First-principles data

[r2SCAN on HSE06 geometries] HfZrO4 (space group Pc), Mn on Hf's site, polar orthorhombic phase, Hf and Zr in alternate (001) planes, charge -2, spin 5/2, about C1 symmetry, nucleus: O with 2 Zr at 1.97 to 2.07 Å and 1 Mn at 2.21 Å, 2.21 Å from the atom with the most spin, mean of 2 alike: net spin within the atom's Voronoi cell = 0.044 electrons
[DD-PBE0 on HSE06 geometries] monoclinic HfO2 (space group P21/c), Ba on Hf's site next to Ta on Hf's site, charge -2, spin 1/2, about C1 symmetry, nucleus: Hf with 7 O at 2.04 to 2.23 Å, 3.38 Å from the atom with the most spin: net spin within the atom's Voronoi cell = 0.008 electrons
[r2SCAN on HSE06 geometries] 4H-SiC (space group P63mc), C-on-Si antisite defect complexed with a C self-interstitial (C(Si)–C(i)), 4H polytype, charge -1, spin 1/2, on the quasi-cubic site of Si, about Cs symmetry, nucleus: C with 4 Si at 1.86 to 1.89 Å, 4.29 Å from the atom with the most spin, mean of 2 alike: net spin within the atom's Voronoi cell = 0.010 electrons
[r2SCAN on HSE06 geometries] hexagonal La2O3, La-site Mn (Mn(La)), charge -1, spin 5/2, about C3v symmetry, nucleus: La with 7 O at 2.37 to 2.82 Å, 3.91 Å from the atom with the most spin, mean of 6 alike: net spin within the atom's Voronoi cell = 0.005 electrons
[PBEsol on HSE06 geometries] rutile SnO2 (space group P42/mnm), Pt on Sn's site, charge +1, spin 1/2, about D2h symmetry, nucleus: Sn with 6 O at 2.06 to 2.07 Å, 4.77 Å from the atom with the most spin, mean of 4 alike: net spin within the atom's Voronoi cell = 0.000 electrons
[HSE06] diamond cubic Si, substitutional Sn complexed with a Ni interstitial (Sn(Si)–Ni(i)), charge +1, spin 1/2, about Cs symmetry, nucleus: Si with 4 Si at 2.34 to 2.37 Å, 4.46 Å from the atom with the most spin, mean of 2 alike (remark: sensitive to the k-mesh): net spin within the atom's Voronoi cell = 0.016 electrons, s-orbital spin population in the atom's PAW sphere = 0.001 electrons, integrated p spin density inside the atomic PAW sphere = 0.008 electrons, d-orbital spin population in the atom's PAW sphere = 0.001 electrons
[DD-PBE0 on HSE06 geometries] hafnon (HfSiO4), Si-site Al complexed with Si-site P (Al(Si)–P(Si)), charge -1, spin 1/2, about C1 symmetry, nucleus: Si with 4 O at 1.62 to 1.63 Å, 5.5 Å from the atom with the most spin (remark: this charge is never the stable one): net spin within the atom's Voronoi cell = 0.001 electrons
[DD-PBE0 on HSE06 geometries] monoclinic ZrO2 (space group P21/c), Y on Zr's site next to a vacancy of O, charge 0, spin 1/2, on the O site with 3 Zr at a mean 2.09 Å, about C1 symmetry, nucleus: Zr with 6 O at 2.05 to 2.27 Å, 3.49 Å from the atom with the most spin: net spin within the atom's Voronoi cell = 0.224 electrons
[DD-PBE0 on HSE06 geometries] β-Ga2O3 (space group C2/m), Ga-site Ge complexed with Ga-site Ti (Ge(Ga)–Ti(Ga)), charge +1, spin 1/2, on the Ga site with 4 O at a mean 1.84 Å and the Ga site with 6 O at a mean 2.00 Å, about C1 symmetry, nucleus: Ti with 6 O at 1.96 to 2.13 Å, part of the defect and with the most spin: net spin within the atom's Voronoi cell = 0.903 electrons
[PBEsol on HSE06 geometries] 3C-GaP, P-site Si (Si(P)), charge 0, spin 1/2, about Cs symmetry, nucleus: P with 4 Ga at 2.35 to 2.38 Å, 3.84 Å from the atom with the most spin (remark: probably depends on the cell's size; sensitive to the k-mesh): net spin within the atom's Voronoi cell = 0.023 electrons
[HSE06] beta-Si3N4, Si-site B complexed with Si-site Ge (B(Si)–Ge(Si)), charge 0, spin 1/2, about Cs symmetry, nucleus: Si with 4 N at 1.73 to 1.76 Å, 3.22 Å from the atom with the most spin, mean of 2 alike: net spin within the atom's Voronoi cell = 0.000 electrons, integrated p spin density inside the atomic PAW sphere = -0.001 electrons, d-orbital spin population in the atom's PAW sphere = 0.001 electrons